1. O3PdRa (No. 186), Cu atom occupying a Pd lattice site (Cu(Pd)), substitution level 1/6: HSE (remark: doubtful: the cell's symmetry or starting geometry may have kept it from a lower structure) calculated largest gap near EF 1.255 eV, calculated energy separation between the highest filled and lowest empty states 1.021 eV
2. thortveitite-type scandium pyrogermanate, W atom occupying a Ge lattice site (W(Ge)), substitution level 1/6: r²SCAN (remark: doubtful: two programs disagree under PBEsol) substitution energy E_sub 1.22 eV
3. Rh2Pt (I4/mmm), (100) surface, 5.4 Å film: WC calculated bandgap 0.00 eV
4. Re2SeTe3 (P-1): rVV10 E_f -0.08 eV/atom
5. Ga3Hf3Sb3Ti7 (No. 189), neutral Sb vacancy (V(Sb)), supercell size: 32 atoms: r2SCAN+SOC electronic density of states near the Fermi level (within about 0.4 eV) 0.818 states/eV per atom
6. YbCu2 (P63/mmc), Au substituting for Cu (site 2 of 2), 12.5% Au: HSE electronic density of states near the Fermi level (within about 0.4 eV) 0.391 states/eV per atom
7. cinnabar-type mercury selenide, Bi atom occupying a Se lattice site (Bi(Se)), substitution level 1/12: r²SCAN M_tot per cell 0.999 Bohr magnetons, largest local spin magnetic moment μ_spin 0.409 Bohr magnetons
8. Ca2NF (calcium nitride fluoride) (No. 227), (001) face, slab thickness = 7.4 Å: GGA-PBEsol EA 1.59 eV
9. (100) KRbS4Sb2 surface (No. 5), slab thickness = 11.4 Å: HSE EA 2.81 eV
10. Hf3N2 (R-3c): MS-PBEl calculated bandgap 0.00 eV
11. (10-10) Al3CuHf3Ir2 surface (No. 189), slab thickness = 18.6 Å: GGA-PBEsol electronic density of states near the Fermi level (within about 0.2 eV) 0.506 states/eV per atom
12. Ag4AuIn (No. 65): DFT-LDA electronic density of states near the Fermi level (within about 0.2 eV) 0.291 states/eV per atom